First-principles data

## the aqueous oxidation of the Si-H bond of Si(OH)F2-H by HO2⁻, 3 further explicit waters, etchant at 1 mol/L, multistep oxidation
r²SCAN-D4/SMD//B3LYP-D4 results
remark: this method missed its lab check; the vibrations don't confirm a saddle
activation free energy from the separated reactants to the first transition state (Si–O bond formation) at 25 °C: 16.7 kJ mol⁻¹

## amorphous Si3N4 with 4.3×10¹⁴ cm⁻² NH2 and 4.3×10¹⁴ cm⁻² NH, reaction N-H* + Ru(cymene)(chd) → N-Ru(chd)(cymene·H)* (Ru(cymene)(chd) = (1,3-cyclohexadiene)(p-cymene)ruthenium), 1.16 nm² cell
r²SCAN+rVV10 results
remark: this method missed its lab check on barriers; a lower path may exist; crowded by its periodic images; its edge-sharing tetrahedra may be unusually reactive; one patch of a glass that a learned potential made; the saddle may be that of another motion; the slab has a lower form
Ea from the adsorbed state: 1.76 eV
ETS relative to the separated reactants: 0.73 eV

## gas-phase reaction ZrBr4 + H2O → ZrBr3(OH) + HBr
CCSD(T)//PBE0-D3(BJ) results
remark: not checked against measurements
enthalpy of reaction at 298 K: 15.9 kJ mol⁻¹

## polar orthorhombic (space group No. 29, Pca2_1) ZrO2 containing Mo on 6.25% of cation sites and compensating cation-site vacancies on 3.12% of cation sites, stress-free, one quasi-random Zr29Mo2O64 cell, uniform polarization reversal with the polar and spacer layers swapping roles
PBEsol results
remark: not checked against measurements
energy of the switched state referenced to the as-built state, dopants staying on the same sites: 9.1 meV per formula unit
Psp (half the switching charge along c): 56.6 μC cm⁻²

## reaction Pt(CH3)2(cod)* → Pt(CH3)2* + cod* on Si-terminated PtSi(011) (axes b < a < c), cod: 1,5-cyclooctadiene
rev-vdW-DF2 results
remark: it probably has a faster way to split; DFT didn't follow the whole path; the saddle is mainly another motion than the bond's breaking
Pt-C bond length in the transition state (breaking bond): 2.30 Å
rigid-slab imaginary frequency at the first-order saddle point, given as a positive number: 56 1/cm
net atomic Bader charges summed over the adsorbate in the transition state: -0.45 e
ΔE_ZPE‡ for the forward reaction: -0.04 eV

## amorphous InGaZnO_x (In/Ga/Zn molar ratio 1/1/4), O atom (bonded to 1 Ga and 2 Zn; 3.68 Å from the defect) at an O vacancy holding one H (charge -1; as H on metal; the missing O was bonded to 4 Zn; nearest metals Zn at 1.1 Å, Zn at 1.6 Å, Zn at 2.2 Å, Zn at 3.2 Å and Zn at 3.3 Å)
r2SCAN results
remark: such values missed their lab check; a learned potential made the glass; metals trap two of the electrons, and in HSE06 such forms are almost never as stable as charge +1; includes a lasting rearrangement of the glass
¹⁷O C_Q: 5.13 MHz
η (EFG): 0.44

## amorphous InGaZnO_x (In/Ga/Zn molar ratio 5/1/6), O atom (neighbours Zn at 1.92 Å (which has 5 O), In at 2.04 Å (6 O), In at 2.09 Å (6 O); 3.72 Å from the defect) at interstitial H (charge -1; as H on metal; nearest metals Zn at 1.7 Å, Zn at 1.8 Å, In at 2.6 Å, In at 2.9 Å and Ga at 3.0 Å)
HSE06 ΔSCF on r²SCAN geometries results
remark: not checked against measurements; a learned potential made the glass; usually not the lowest form at this charge; without the cell's charged background, about 0.2 eV higher per unit of positive charge
O 1s core-level shift (CLS) from the mean O binding energy in the pristine film: -0.30 eV

## bond cleavage in MoO(OH)Br2* yielding MoOBr2* and OH* on a hexagonal MoSi2(10-11) surface terminated by Si atoms
rev-vdW-DF2 results
Mo-O bond length in the transition state (breaking bond): 2.95 Å
rigid-slab imaginary frequency at the first-order saddle point, given as a positive number: 42 1/cm
net atomic Bader charges summed over the adsorbate in the transition state: -2.09 e
ΔE_ZPE‡ for the forward reaction: -0.02 eV

## InGaZnO4 quenched into the amorphous state at 270 K ps⁻¹, O atom (bonded to 3 In and 1 Zn at 2.06 to 2.30 Å) (the lower in coupling of 2 such), defect-free, quenched sample 4
r2SCAN results
remark: such values missed their lab check; a learned potential made the glass; the sign means little, as η is near 1
¹⁷O C_Q: 1.85 MHz
η (EFG): 0.98

## B/Gd co-substituted wurtzite AlN with cation-site fractions of 8.33% B and 8.33% Gd, stress-free, one quasi-random Al40B4Gd4N48 cell, single domain
HSE06 results
remark: not checked against measurements
elastic stiffness coefficient c11 (Voigt notation): 332 GPa
elastic stiffness coefficient c12 (Voigt notation): 129 GPa
elastic stiffness coefficient c13 (Voigt notation): 121 GPa
elastic stiffness coefficient c33 (Voigt notation): 324 GPa
elastic stiffness coefficient c44 (Voigt notation): 102 GPa

## monoclinic P21/c HfO2 with 12.5% of the cation sites substituted by P and 3.12% left vacant for charge compensation, stress-free, one quasi-random Hf27P4O64 cell
r²SCAN+rVV10 results
β: 97.7 °
unit-cell volume per cation site: 34.33 Å³

## gas-phase reaction GeCl3(OSiMe3) → GeCl3 + OSiMe3
CCSD(T)//PBE0-D3(BJ) results
remark: not checked against measurements
bond dissociation enthalpy at 298 K: 446.8 kJ mol⁻¹

## an isolated pair of neutral Ar and Ga atoms, lowest electronic state found, head-on collision, by centre-of-mass energy
scalar-relativistic Hartree-Fock results
remark: not checked against measurements
minimum approach distance at an energy of 1 eV: 2.392 Å
minimum approach distance at an energy of 3 eV: 1.990 Å
minimum approach distance at an energy of 10 eV: 1.607 Å
minimum approach distance at an energy of 30 eV: 1.303 Å
minimum approach distance at an energy of 100 eV: 0.983 Å
minimum approach distance at an energy of 300 eV: 0.724 Å

## bare Ru(0001), reaction HfCp(NMe2)3 → C11H22HfN3* + H* (by C-H scission; HfCp(NMe2)3 = (cyclopentadienyl)tris(dimethylamido)hafnium) at a full inhibitor layer of HCOOH (bound by HCOOH → CHO2* + ½ H2; 7.6 per nm²), 1.57 nm² cell, gas at 10 Pa
transition-state theory on optB88-vdW//r²SCAN+rVV10 results
remark: not checked against measurements; an unconfirmed saddle; the inhibitors move aside, over an unknown barrier; with estimated vibrations
Ea(from adsorbed state, 250 °C) in the Arrhenius rate law: 1.04 eV
log10 k_fwd (k_fwd in s⁻¹, adsorbed reactant) at 250 °C: -1.7
base-10 logarithm of the reactive sticking coefficient, 250 °C: -10.3

## the gas-phase protolysis TiBr4 + HN(CH3)2 → Ti(N(CH3)2)Br3 + HBr
ωB97M-V//ωB97X-D3(BJ) results
remark: this method missed its lab check on activation energies
singlet TS enthalpy relative to isolated reactants (T = 298 K): 40.2 kJ mol⁻¹

## vapor-phase oxidative addition (OA) step RhCl(PF3)2 + H2 → RhH2Cl(PF3)2
transition-state theory with Eckart tunneling on ωB97M-V//ωB97X-D3(BJ) results
remark: this method missed its lab check on rates; in ωB97M-V at 300 °C it's limited by collisions, so only an upper bound; overstated, as the saddle lies below the reactants; may be far slower at low pressure
log10 k_HPL at 100 °C (k in cm³/molecule/s): -8.8
log10 k_HPL at 200 °C (k in cm³/molecule/s): -8.8
log10 k_HPL at 300 °C (k in cm³/molecule/s): -9.0
log10 k_HPL at 400 °C (k in cm³/molecule/s): -9.4